Simulation summary

hybrid DFT (HSE06) run on 4H-SiC (P63mc), Sb on Si's site, 4H polytype, hexagonal (h) Si site, charge +1 (remark: from a small supercell, whose images affect the defect strongly) finished: distance from Sb to C (the 3 nearest C) = 2.04 Å, stretching force constant between Sb and C (the 3 nearest C) = 15.0 eV/Å², distance from Sb to C (the 4th nearest C) = 2.05 Å, stretching force constant between Sb and C (the 4th nearest C) = 14.1 eV/Å²